{"formula": "Mg5Ta3N8", "sg": "R-3m", "xc": "DFT-r2SCAN", "net magnetic moment [μB per atom]": 0.0}
{"formula": "La2(CN2)3", "sg": "C2/m", "xc": "DFT-r2SCAN", "net magnetic moment [μB per atom]": 0.0}